Simulation summary

| crystal | system | theory | change in GeH height from 0 to 13.56 fs [Å] | change in GeH height from 0 to 26.65 fs [Å] | change in GeH height from 0 to 42.05 fs [Å] | change in GeH height from 0 to 63.59 fs [Å] | change in GeH height from 0 to 92.33 fs [Å] | change in GeH height from 0 to 129.98 fs [Å] |
|---|---|---|---|---|---|---|---|---|
| H-terminated Ge(111) (one H per surface Ge atom) | recoil ejection of GeH from the surface, 7.214 eV center-of-mass recoil of GeH along the outward normal, with its Ge atom 1.55 Å below the highest atom and 3 Ge-Ge bonds to the substrate, cell area 1.25 nm², T = 0 K, one trajectory | r2SCAN molecular dynamics | 0.580 | 1.06 | 1.52 | 2.01 | 2.51 | 3.02 |